Computed values

When the reaction SiMe3(NHSiMe3) → hmds* + H* (by N-H scission, opening one of the surface's Si-O bonds; SiMe3(NHSiMe3) = hexamethyldisilazane) on amorphous SiO2 with 4.1 OH per nm² (1.45 nm² cell, gas at 10 Pa) is calculated with transition-state theory on r²SCAN+rVV10 (remark: this method missed its lab check on sticking probabilities; one patch of a glass that a learned potential made; the adsorbed and transition states count from slightly different forms of the surface; the slab has a lower form; with estimated vibrations), the log10 of the prefactor of the reaction from the adsorbed state in s⁻¹ (250 °C) is 11.4 and the log10 of the rate constant of the reaction from the adsorbed state in s⁻¹ (250 °C) is -1.2.
When the reaction Hf(NO3)4 → Hf(NO3)3* + NO3* on W native oxide, modeled as a-WO3 with 4.1 OH/nm² (10 Pa gas pressure, 1.46 nm² cell) is calculated with transition-state theory on r²SCAN+rVV10 (remark: this method missed its lab check on sticking probabilities; one patch of a glass that a learned potential made; the saddle covers only part of the step; with estimated vibrations), the log10 of the prefactor of the reaction from the adsorbed state in s⁻¹ (250 °C) is 14.3 and the log10 of the rate constant of the reaction from the adsorbed state in s⁻¹ (250 °C) is 7.2.
We ran transition-state theory on r²SCAN+rVV10 on the reaction Ru(PhEt)(Et-chd) → Ru(PhEt)* + Et-chd (Ru(PhEt)(Et-chd) = (1-ethyl-1,4-cyclohexadiene)(ethylbenzene)ruthenium) on a-Ta2O5 (4.7 OH/nm²) (10 Pa gas pressure, 1.27 nm² cell) (remark: this method missed its lab check on sticking probabilities; a lower path may exist; a structure isn't fully relaxed; one patch of a glass that a learned potential made; the saddle may be that of another motion; the slab has a lower form; with estimated vibrations) and found that its log10 of the prefactor of the reaction from the adsorbed state in s⁻¹ (250 °C) is 11.7 and its log10 of the rate constant of the reaction from the adsorbed state in s⁻¹ (250 °C) is -14.2.
When the reaction C3H9Si* + H2O → C3H10OSi + H* at a full inhibitor layer of (dimethylamino)trimethylsilane (bound by SiMe3(NMe2) + H* → SiC3H9* + C2H7N; 2.5 per nm²) on a-HfO2 (6.7 OH/nm²) (10 Pa gas pressure, 1.19 nm² cell) is calculated with transition-state theory on r²SCAN+rVV10 (remark: this method missed its lab check on layers' densities and losses; a higher saddle may lie on the way; one patch of a glass that a learned potential made; with estimated vibrations), the log10 of the prefactor of the reaction from the adsorbed state in s⁻¹ (250 °C) is 12.4 and the log10 of the rate constant of the reaction from the adsorbed state in s⁻¹ (250 °C) is -4.1.